{"compound": "monoclinic HfO₂", "space_group": "P2₁/c", "system": "Wᵢ defect, charge -3, spin 1/2, about C1 symmetry, nucleus: Hf with 7 O at 2.06 to 2.35 Å and 1 W at 2.73 Å, 2.73 Å from the atom with the most spin", "method": "r2SCAN on HSE06 geometries", "remark": "this charge is never the stable one", "N↑ − N↓ in the atom's Voronoi cell [electrons]": 0.034}
{"compound": "alpha-quartz SiO₂", "space_group": "P3₂21", "system": "F_O–Ge_Si complex, charge 0, spin 1/2, about C1 symmetry, nucleus: F with 1 Si at 1.58 Å, part of the defect, 2.93 Å from the atom with the most spin", "method": "PBEsol on HSE06 geometries", "N↑ − N↓ in the atom's Voronoi cell [electrons]": 0.001}
{"compound": "β-Si₃N₄", "space_group": "P6₃/m", "system": "Al_Si–Oᵢ complex, charge +1, spin 1, about C1 symmetry, nucleus: N with 2 Si at 1.73 to 1.75 Å and 1 Al at 1.83 Å, 3.0 Å from the atom with the most spin", "method": "r2SCAN on HSE06 geometries", "N↑ − N↓ in the atom's Voronoi cell [electrons]": 0.409}
{"compound": "diamond cubic Si", "space_group": "Fd-3m", "system": "Al on Si's site next to a vacancy of Si, charge -2, spin 1/2, about C2h symmetry, nucleus: Si with 4 Si at 2.35 to 2.36 Å, 3.98 Å from the atom with the most spin, mean of 4 alike", "method": "r2SCAN on HSE06 geometries", "N↑ − N↓ in the atom's Voronoi cell [electrons]": 0.016}
{"compound": "4H-SiC", "space_group": "P6₃mc", "system": "Si_C–V_C complex, 4H polytype, charge +1, spin 1/2, on the quasi-cubic site of C and the quasi-cubic site of C, about C1 symmetry, nucleus: C with 4 Si at 1.86 to 1.91 Å, 4.96 Å from the atom with the most spin", "method": "r2SCAN on HSE06 geometries", "N↑ − N↓ in the atom's Voronoi cell [electrons]": 0.044}
{"compound": "zinc-blende SiGe", "system": "N_Si defect, an ordered alloy, charge 0, spin 1/2, about Td symmetry, nucleus: Si with 4 Ge at 2.39 to 2.44 Å, 2.44 Å from the atom with the most spin, mean of 12 alike", "method": "r2SCAN on HSE06 geometries", "N↑ − N↓ in the atom's Voronoi cell [electrons]": 0.015}
{"compound": "HfSiO4", "space_group": "I41/amd", "system": "vacancy of Hf next to interstitial H, charge 0, spin 1/2, about C1 symmetry, nucleus: Hf with 8 O at 1.99 to 2.40 Å, 2.4 Å from the atom with the most spin", "method": "PBEsol on HSE06 geometries", "remark": "this charge is never the stable one", "N↑ − N↓ in the atom's Voronoi cell [electrons]": -0.007}
{"compound": "InGaZnO₄", "space_group": "P2/m", "system": "N_O–V_O complex, Ga and Zn ordered in rows, charge 0, spin 1/2, on the O site with 2 Ga and 2 Zn at a mean 1.99 Å and the O site with 2 Ga and 2 Zn at a mean 2.03 Å, about C1 symmetry, nucleus: In with 6 O at 2.14 to 2.22 Å, 3.6 Å from the atom with the most spin", "method": "r2SCAN on HSE06 geometries", "remark": "this charge is never the stable one", "N↑ − N↓ in the atom's Voronoi cell [electrons]": 0.004}
{"compound": "hexagonal GaN", "system": "V_Ga–V_N complex, charge +3, spin 3/2, about Cs symmetry, nucleus: Ga with 4 N at 1.93 to 1.94 Å, 1.94 Å from the atom with the most spin, mean of 2 alike, the lower in isotropic coupling's size of 2 such", "method": "DD-PBE0 on HSE06 geometries", "remark": "a state with opposed spins is lower; the ground state is unsure", "N↑ − N↓ in the atom's Voronoi cell [electrons]": -0.001}
{"compound": "Si₂N₂O", "space_group": "Cmc2₁", "system": "N_O–Hᵢ complex, charge +1, spin 1/2, about Cs symmetry, nucleus: Si with 1 O at 1.62 Å and 3 N at 1.71 to 1.74 Å, 3.64 Å from the atom with the most spin, mean of 2 alike", "method": "r2SCAN on HSE06 geometries", "N↑ − N↓ in the atom's Voronoi cell [electrons]": -0.001}
{"compound": "C", "space_group": "Fd3̄m", "system": "Cl_C defect, charge +1, spin 1, about C2v symmetry, nucleus: Cl with 4 C at 1.69 to 2.03 Å, part of the defect, 2.03 Å from the atom with the most spin", "method": "HSE06", "N↑ − N↓ in the atom's Voronoi cell [electrons]": 0.291, "PAW-sphere s spin population of the atom [electrons]": 0.055, "p-projected spin magnetization within the atom's PAW sphere [electrons]": 0.145, "d-orbital spin population in the atom's PAW sphere [electrons]": 0.074}
{"compound": "hexagonal La2O3", "space_group": "P-3m1", "system": "interstitial O, charge +1, spin 1/2, about Ci symmetry, nucleus: La with 7 O at 2.37 to 2.75 Å, 4.11 Å from the atom with the most spin, mean of 2 alike", "method": "HSE06", "remark": "this charge is never the stable one", "N↑ − N↓ in the atom's Voronoi cell [electrons]": 0.000}
{"compound": "zinc-blende InP", "space_group": "F4̄3m", "system": "Pᵢ defect, charge 0, spin 1/2, about Cs symmetry, nucleus: In with 4 P at 2.52 to 2.57 Å, 4.12 Å from the atom with the most spin", "method": "DD-PBE0 on HSE06 geometries", "N↑ − N↓ in the atom's Voronoi cell [electrons]": 0.006}